Compound  Space group  Method  Calculated E_g^dir [eV]
Mn₂MgTe₃  P4/nmm, #129  HSE  2.57
NaPO₃  C2/c, #15  HSE  7.23
KCrF3  I4/mcm  r2SCAN+U  1.98
Li2Mn4CdP4  Pm  r²SCAN  1.20